Simulation summary

gaseous Ti(NMe2)3(SMe), name: tris(dimethylamido)(methanethiolato)titanium by ωB97M-V//ωB97X-D3(BJ) => Ti 3d contribution to the orbital occupied by the extra electron at the optimized anion geometry 92 %, r.m.s. radius of the attached electron's orbital in the geometry-optimised anion 1.2 Å